Calculated properties

hexagonal Al3Tl4Ge3O12Cl (P63) / DFT (r2SCAN) / density: 5.41 g/cm³ / energy above the lowest-energy combination of other phases: 61 meV per atom / cohesive energy of the solid: 4.89 eV per atom
Li3Ag2H3 (I4/mmm) / vdW-DF3-opt2 / formation energy per atom: -0.30 eV per atom